* Al3 As1 In1 P3 (No. 25): revPBE calculated band-gap energy 1.57 eV